DFT results

Hf4AlN3 (P63/mmc), Si substituting for Al, 16.7% Si by GGA-PBE -> lattice parameter along the a axis 3.205 Å, c 24.68 Å, avg. dopant–NN distance (12 neighbors) 3.039 Å, ΔV/V (per-atom volumes) -0.584 %